DFT-HSE06 gives a neutral Y interstitial in YRhPt2 (P4/mmm) (32-atom cell, from the pure elements) (remark: doubtful: it includes the strain energy of another functional's geometry) a defect formation energy of 1.64 eV.
DFT-r2SCAN predicts that the neutral point defect He_i in VInBaF6 (P3m1) (relative to the pure elements, supercell of 27 atoms) has a defect formation energy of 0.73 eV.